Simulation summary

Compound & Symmetry & Case & Functional & Remark & Result \\
\hline
4H-silicon carbide & P6$_3$mc, No. 186 & silicon antisite on the carbon site paired with a silicon antisite on the carbon site, 4H polytype, charge +1, spin 1/2, on the hexagonal site of C and the hexagonal site of C, about Cs symmetry, nucleus: C with 4 Si at 1.81 to 1.92 Å, 3.21 Å from the atom with the most spin & HSE & - & isotropic ¹³C hyperfine coupling constant 1.04 MHz; dipolar part of the ¹³C hyperfine interaction, (A∥ − A$_{iso}$)/2 2.68 MHz; Voronoi spin population of the atom 0.021 electrons; net s-electron spin within the atom's projector augmented-wave sphere 0.001 electrons; l = 1 component of the spin population in the atom's PAW sphere 0.012 electrons \\
diamond (carbon) & - & substitutional boron dopant paired with a substitutional aluminum dopant, charge +1, spin 1/2, about Cs symmetry, nucleus: C with 3 C at 1.50 to 1.52 Å and 1 Al at 1.80 Å, 2.88 Å from the atom with the most spin, mean of 2 alike & r²SCAN on HSE06 geometries & probably depends on the cell's size; in a test radical the isotropic part was over 25% off the all-electron value & isotropic ¹³C hyperfine coupling constant 6.10 MHz; dipolar part of the ¹³C hyperfine interaction, (A∥ − A$_{iso}$)/2 5.78 MHz \\